Calculated properties

[PBE0-D3(BJ) on r²SCAN+rVV10 geometries] Si52N56H16 model of Si-rich a-SiN:H with 13% hydrogen content, reaction Si-Si + H2O → Si-OH + H-Si of one molecule with one Si-Si bond, at one 2.37 Å bond picked for a low product, with the attacked Si bonded to 3 N and 1 Si, and the leaving Si to 3 N and 1 Si at angles of 98°, 98° and 117° to the bond (remark: the glass is a bond-switching model): computed supercell bandgap at the Γ point prior to insertion of the molecule = 3.99 eV, computed Γ-point band gap of the supercell in the pre-reaction complex = 3.94 eV, computed HOMO–LUMO gap of the transition-state cell at Γ = 3.63 eV, computed supercell band gap at Γ in the product state = 4.01 eV
[PBE0-D3(BJ) on r²SCAN+rVV10 geometries] porous OSG low-k dielectric (SiCOH) with Si:CH3 = 3:2 (represented by Si27C18O45H54), reaction Si-CH3 + HF → Si-F + CH4 of one molecule with one Si-CH3 bond, for one 1.84 Å Si–C bond selected for low product energy, attacked Si coordinated by 3 O and 1 C, leaving C by 3 H and 1 Si, at 109°, 111° and 113° to the breaking bond (remark: the glass is a bond-switching model): computed supercell bandgap at the Γ point prior to insertion of the molecule = 7.77 eV, computed Γ-point band gap of the supercell in the pre-reaction complex = 7.74 eV, computed HOMO–LUMO gap of the transition-state cell at Γ = 7.70 eV, computed supercell band gap at Γ in the product state = 7.80 eV
[PBE0-D3(BJ) on r²SCAN+rVV10 geometries] silicon (amorphous, hydrogenated, 10 at.% H, cell formula H12Si108), reaction Si-Si + H2 → Si-H + H-Si of one molecule with one Si-Si bond, one typical bond, r = 2.44 Å, CN = 4 for the attacked Si and 4 for the leaving Si, all neighbors Si, leaving-atom angles to the bond 99°/107°/132° (remark: a learned potential made the glass; the highest of 4 saddles): computed HOMO–LUMO gap of the transition-state cell at Γ = 1.62 eV
[r²SCAN+rVV10] fluorinated silica glass (SiOF) at 7 at.% F (simulated as Si36F8O68), reaction Si-F + H2O → Si-OH + HF of one molecule with one Si-F bond, one site selected for low TS energy, d(Si–F) = 1.58 Å, attacked Si with 1 F and 3 O neighbors, leaving F with 1 Si (remark: the glass is a bond-switching model): computed supercell bandgap at the Γ point prior to insertion of the molecule = 6.46 eV, computed Γ-point band gap of the supercell in the pre-reaction complex = 6.07 eV, computed HOMO–LUMO gap of the transition-state cell at Γ = 6.44 eV, computed supercell band gap at Γ in the product state = 6.41 eV
[PBE0-D3(BJ) on r²SCAN+rVV10 geometries] amorphous HfO2 network, reaction Hf-O + HCl → Hf-Cl + H-O of one molecule with one Hf-O bond, at one Hf–O–Hf bridge of 113° chosen for a low-energy transition state and product, scissile bond 1.92 Å, 7 O around the attacked Hf, 2 Hf around the leaving O (remark: a learned potential made the glass; the molecule falls apart with no barrier; the attacked bond doesn't fully break): computed supercell band gap at Γ in the product state = 6.13 eV
[r²SCAN+rVV10] amorphous ZrO2 network, reaction Zr-O + NH3 → Zr-NH2 + H-O of one molecule with one Zr-O bond, single typical site: bond length 2.05 Å, Zr under attack with 7 O neighbors, departing O with 3 Zr neighbors and angles to the bond of 98° and 140° (remark: a learned potential made the glass; the attacked bond doesn't fully break): computed HOMO–LUMO gap of the transition-state cell at Γ = 3.65 eV, computed supercell band gap at Γ in the product state = 3.65 eV
[r²SCAN+rVV10] amorphous SiO2 structure of typical density obtained via bond-switching moves, reaction Si-O + H2O → Si-OH + H-O of one molecule with one Si-O bond, a single typical 1.61 Å bond between the attacked Si (bound to 4 O) and the leaving O (bound to 2 Si, bond angle 166°) (remark: the glass is a bond-switching model; the attacked bond doesn't fully break): computed supercell band gap at Γ in the product state = 6.02 eV
[PBE0-D3(BJ) on r²SCAN+rVV10 geometries] amorphous HfAl2O5 network, reaction Al-O + H2O → Al-OH + H-O of one molecule with one Al-O bond, at a 1.75 Å scissile bond chosen as representative, where the attacked aluminum has 4 O ligands and the leaving oxygen binds 1 Al and 2 Hf at 96° and 126° to the bond (remark: a learned potential made the glass; the attacked bond doesn't fully break): computed HOMO–LUMO gap of the transition-state cell at Γ = 6.30 eV, computed supercell band gap at Γ in the product state = 6.39 eV
[PBE0-D3(BJ) on r²SCAN+rVV10 geometries] BPSG with an atomic ratio B:P:Si = 3:2:14 (modeled as Si28B6P4O75), reaction B-O + HCl → B-Cl + H-O of one molecule with one B-O bond, attack on B with 3 O ligands, at one bond of length 1.37 Å selected for a low TS, leaving O attached to 1 B and 1 Si at 118° relative to the bond (remark: the glass is a bond-switching model; the attacked bond doesn't fully break): computed HOMO–LUMO gap of the transition-state cell at Γ = 7.14 eV, computed supercell band gap at Γ in the product state = 7.13 eV
[PBE0-D3(BJ) on r²SCAN+rVV10 geometries] amorphous Hf2Si2O5N2 network, reaction Hf-N + H2O → Hf-OH + H-N of one molecule with one Hf-N bond, one selected typical bond of 2.12 Å, first shell of 3 O + 2 N around the attacked Hf and 1 Si + 2 Hf around the departing N, where the angles to the bond are 99° and 135° (remark: a learned potential made the glass): computed supercell bandgap at the Γ point prior to insertion of the molecule = 4.96 eV, computed Γ-point band gap of the supercell in the pre-reaction complex = 4.98 eV
[PBE0-D3(BJ) on r²SCAN+rVV10 geometries] amorphous AlN, reaction Al-N + HF → Al-F + H-N of one molecule with one Al-N bond, at one 2.04 Å bond picked for a low transition state, with the attacked Al bonded to 4 N, and the leaving N to 4 Al at angles of 87°, 114° and 116° to the bond (remark: a learned potential made the glass): computed supercell bandgap at the Γ point prior to insertion of the molecule = 4.21 eV
[PBE0-D3(BJ) on r²SCAN+rVV10 geometries] threefold-coordinated (sp²) amorphous BN, reaction B-N + NH3 → B-NH2 + H-N of one molecule with one B-N bond, single typical site: bond length 1.5 Å, B under attack with 3 N neighbors, departing N with 3 B neighbors and angles to the bond of 114° and 115° (remark: the glass is a bond-switching model): computed supercell bandgap at the Γ point prior to insertion of the molecule = 4.03 eV, computed Γ-point band gap of the supercell in the pre-reaction complex = 3.97 eV, computed supercell band gap at Γ in the product state = 4.09 eV
[r²SCAN+rVV10] hydrogenated amorphous silicon-carbon alloy (a-SiC:H) with 42 at.% H (model composition Si40C44H60), reaction Si-Si + HCl → Si-Cl + H-Si of one molecule with one Si-Si bond, single site chosen for a low-energy TS: bond length 2.4 Å, Si under attack bound to 3 C and 1 Si, departing Si bound to 3 C and 1 Si with angles of 96°, 101° and 118° to that bond (remark: the glass is a bond-switching model): computed supercell bandgap at the Γ point prior to insertion of the molecule = 2.92 eV, computed Γ-point band gap of the supercell in the pre-reaction complex = 2.92 eV, computed HOMO–LUMO gap of the transition-state cell at Γ = 2.93 eV, computed supercell band gap at Γ in the product state = 2.83 eV
[PBE0-D3(BJ) on r²SCAN+rVV10 geometries] hydrogenated amorphous silicon carbonitride (SiCN:H) with 39% H (modelled as Si36N22C28H54), reaction Si-N + HCl → Si-Cl + H-N of one molecule with one Si-N bond, at one 1.77 Å bond picked for a low transition state, with the attacked Si bonded to 2 N and 2 C, and the leaving N to 1 H and 2 Si at angles of 116° and 118° to the bond (remark: the glass is a bond-switching model; the molecule falls apart with no barrier; the attacked bond doesn't fully break): computed supercell band gap at Γ in the product state = 5.56 eV
[PBE0-D3(BJ) on r²SCAN+rVV10 geometries] amorphous SnO2 network, reaction Sn-O + HF → Sn-F + H-O of one molecule with one Sn-O bond, single reaction site picked for a low TS: breaking bond 1.93 Å, first shell of attacked Sn 5 O, first shell of leaving O 2 Sn, angle at leaving atom 141° (remark: a learned potential made the glass): computed supercell bandgap at the Γ point prior to insertion of the molecule = 3.08 eV
[PBE0-D3(BJ) on r²SCAN+rVV10 geometries] amorphous Al3O3N network, reaction Al-N + H2O → Al-OH + H-N of one molecule with one Al-N bond, for cleavage of one typical Al–N bond of length 1.82 Å, Al center bound to 2 O and 2 N, departing N bound to 4 Al, angles at N of 106°, 115° and 127° to the bond (remark: a learned potential made the glass): computed supercell bandgap at the Γ point prior to insertion of the molecule = 5.61 eV, computed Γ-point band gap of the supercell in the pre-reaction complex = 5.09 eV
[r²SCAN+rVV10] amorphous LaAlO3, reaction La-O + H2O → La-OH + H-O of one molecule with one La-O bond, at one 2.5 Å bond picked as typical, with the attacked La bonded to 8 O, and the leaving O to 1 Al and 3 La at angles of 92°, 98° and 104° to the bond (remark: a learned potential made the glass): computed supercell bandgap at the Γ point prior to insertion of the molecule = 3.95 eV, computed Γ-point band gap of the supercell in the pre-reaction complex = 4.03 eV
[PBE0-D3(BJ) on r²SCAN+rVV10 geometries] amorphous MgSiO3 network, reaction Si-O + HF → Si-F + H-O of one molecule with one Si-O bond, one reaction site chosen for a low transition state: 1.64 Å bond, attacked Si 4-fold coordinated by O, leaving O linked to 1 Si and 2 Mg, making angles of 125° and 141° with the bond (remark: a learned potential made the glass): computed supercell bandgap at the Γ point prior to insertion of the molecule = 6.43 eV
[PBE0-D3(BJ) on r²SCAN+rVV10 geometries] amorphous Si3N4 network, reaction Si-N + H2S → Si-SH + H-N of one molecule with one Si-N bond, single typical site: bond length 1.74 Å, Si under attack with 4 N neighbors, departing N with 3 Si neighbors and angles to the bond of 109° and 130° (remark: a learned potential made the glass): computed supercell bandgap at the Γ point prior to insertion of the molecule = 4.89 eV, computed Γ-point band gap of the supercell in the pre-reaction complex = 4.83 eV
[PBE0-D3(BJ) on r²SCAN+rVV10 geometries] amorphous carbon-doped silicon oxide (SiCOH) with a methyl/Si molar ratio of one third (represented by Si30C10O55H30), reaction Si-CH3 + NH3 → Si-NH2 + CH4 of one molecule with one Si-CH3 bond, for one 1.84 Å Si–C bond selected for low transition-state energy, attacked Si coordinated by 3 O and 1 C, leaving C by 3 H and 1 Si, at 107°, 113° and 114° to the breaking bond (remark: the glass is a bond-switching model): computed supercell bandgap at the Γ point prior to insertion of the molecule = 8.08 eV, computed Γ-point band gap of the supercell in the pre-reaction complex = 6.52 eV, computed HOMO–LUMO gap of the transition-state cell at Γ = 5.89 eV, computed supercell band gap at Γ in the product state = 6.91 eV
[PBE0-D3(BJ) on r²SCAN+rVV10 geometries] amorphous SiBCN with 8% H (modelled as Si28B24N54C8H10), reaction Si-N + H2 → Si-H + H-N of one molecule with one Si-N bond, at one 1.77 Å bond picked as typical, with the attacked Si bonded to 4 N, and the leaving N to 1 B and 2 Si at angles of 110° and 130° to the bond (remark: the glass is a bond-switching model; this glass's gap and easiest reactions may be those of defects; the attacked bond doesn't fully break): computed supercell band gap at Γ in the product state = 4.37 eV
[PBE0-D3(BJ) on r²SCAN+rVV10 geometries] amorphous Y2Si2O7, reaction Si-O + H2O → Si-OH + H-O of one molecule with one Si-O bond, at one 1.7 Å bond picked for a low product, with the attacked Si bonded to 4 O, and the leaving O to 2 Si and 1 Y at angles of 128° and 139° to the bond (remark: a learned potential made the glass; the highest of 3 saddles; the H passes by way of another atom): computed HOMO–LUMO gap of the transition-state cell at Γ = 6.79 eV
[PBE0-D3(BJ) on r²SCAN+rVV10 geometries] amorphous Si4O5N2 network, reaction Si-N + H2O → Si-OH + H-N of one molecule with one Si-N bond, one representative 1.73 Å bond, attacked Si coordinated by 2 O and 2 N, leaving N by 3 Si at 107° and 129° to that bond (remark: a learned potential made the glass): computed supercell bandgap at the Γ point prior to insertion of the molecule = 6.73 eV, computed Γ-point band gap of the supercell in the pre-reaction complex = 6.54 eV
[PBE0-D3(BJ) on r²SCAN+rVV10 geometries] amorphous Al2SiO5, reaction Al-O + HF → Al-F + H-O of one molecule with one Al-O bond, at one 1.7 Å bond picked for a low transition state and for a low product, with the attacked Al bonded to 4 O, and the leaving O to 2 Al at an angle of 126° to the bond (remark: a learned potential made the glass; the molecule falls apart with no barrier; the attacked bond doesn't fully break): computed supercell band gap at Γ in the product state = 6.65 eV
[PBE0-D3(BJ) on r²SCAN+rVV10 geometries] borosilicate glass with a 4:15 molar ratio of boron to silicon (model composition Si30B8O72), reaction B-O + HF → B-F + H-O of one molecule with one B-O bond, attack on B with 3 O ligands, at one bond of length 1.37 Å selected for a low TS, leaving O attached to 1 B and 1 Si at 124° relative to the bond (remark: the glass is a bond-switching model): computed supercell bandgap at the Γ point prior to insertion of the molecule = 8.24 eV, computed Γ-point band gap of the supercell in the pre-reaction complex = 8.21 eV, computed HOMO–LUMO gap of the transition-state cell at Γ = 8.27 eV, computed supercell band gap at Γ in the product state = 8.31 eV
[PBE0-D3(BJ) on r²SCAN+rVV10 geometries] amorphous InGaZnO4 network, reaction Ga-O + HF → Ga-F + H-O of one molecule with one Ga-O bond, single representative site, bond length 1.84 Å, nearest neighbors 4 O for the attacked Ga and 2 Ga and 2 In for the leaving O, whose other bonds lie at 104°, 121° and 135° to the breaking bond (remark: a learned potential made the glass; the molecule falls apart with no barrier; the attacked bond doesn't fully break): computed supercell band gap at Γ in the product state = 3.44 eV
[PBE0-D3(BJ) on r²SCAN+rVV10 geometries] amorphous Al2O3 network, reaction Al-O + CH3OH → Al-OCH3 + H-O of one molecule with one Al-O bond, one site selected for a low-lying product, d(Al–O) = 1.72 Å, ∠Al–O–Al = 127° and 148° involving this bond, attacked Al with 4 O neighbors, leaving O with 3 Al (remark: a learned potential made the glass): computed supercell bandgap at the Γ point prior to insertion of the molecule = 6.23 eV
[r²SCAN+rVV10] glassy phosphosilicate network of composition Si32P4O74 with 0.125 P atoms per Si, reaction Si-O + HF → Si-F + H-O of one molecule with one Si-O bond, single reaction site picked for a low TS: breaking bond 1.6 Å, first shell of attacked Si 4 O, first shell of leaving O 2 Si, angle at leaving atom 147° (remark: the glass is a bond-switching model; the molecule splits at another bond first): computed supercell band gap at Γ in the product state = 5.76 eV
[r²SCAN+rVV10] hydrogenated amorphous silicon nitride (SiN:H) with 20% H (modelled as Si44N62H26), reaction Si-N + HF → Si-F + H-N of one molecule with one Si-N bond, at one 1.78 Å bond picked for a low transition state, with the attacked Si bonded to 4 N, and the leaving N to 1 H and 2 Si at angles of 112° and 133° to the bond (remark: the glass is a bond-switching model; the attacked bond doesn't fully break): computed supercell band gap at Γ in the product state = 4.06 eV
[PBE0-D3(BJ) on r²SCAN+rVV10 geometries] amorphous Si2N2O network, reaction Si-O + HBr → Si-Br + H-O of one molecule with one Si-O bond, one site selected for a low-lying transition state and product, d(Si–O) = 1.63 Å, ∠Si–O–Si = 120°, attacked Si with 3 O and 1 N neighbors, leaving O with 2 Si (remark: a learned potential made the glass): computed supercell bandgap at the Γ point prior to insertion of the molecule = 5.91 eV, computed Γ-point band gap of the supercell in the pre-reaction complex = 5.89 eV
[PBE0-D3(BJ) on r²SCAN+rVV10 geometries] amorphous MgAl2O4 network, reaction Al-O + H2O → Al-OH + H-O of one molecule with one Al-O bond, single representative site, bond length 1.91 Å, nearest neighbors 6 O for the attacked Al and 3 Al and 1 Mg for the leaving O, whose other bonds lie at 91°, 95° and 166° to the breaking bond (remark: a learned potential made the glass): computed supercell bandgap at the Γ point prior to insertion of the molecule = 6.05 eV, computed Γ-point band gap of the supercell in the pre-reaction complex = 6.12 eV, computed HOMO–LUMO gap of the transition-state cell at Γ = 6.19 eV, computed supercell band gap at Γ in the product state = 6.11 eV
[PBE0-D3(BJ) on r²SCAN+rVV10 geometries] amorphous SiOCN with 11 at.% H (Si40O40N18C10H14 model), reaction Si-N + H2O → Si-OH + H-N of one molecule with one Si-N bond, at an individual 1.73 Å Si–N linkage chosen for a low-lying transition state, target Si bearing 2 O, 1 N and 1 C, departing N shared by 3 Si at 107° and 135° to that linkage (remark: the glass is a bond-switching model): computed supercell bandgap at the Γ point prior to insertion of the molecule = 6.67 eV, computed Γ-point band gap of the supercell in the pre-reaction complex = 6.66 eV